HSE06 hybrid DFT gives an O atom (bonded to 1 H at 0.97 Å and 1 Ge at 1.73 Å with an angle of 110°; 4.0 Å into the amorphous GeO2 from the interface) in a stack of (001)Ge/GeO2 structure (model no. 2) (remark: one small model of the interface) an intrinsic-atomic-orbital (IAO) charge of O (ground state) of -0.82 e.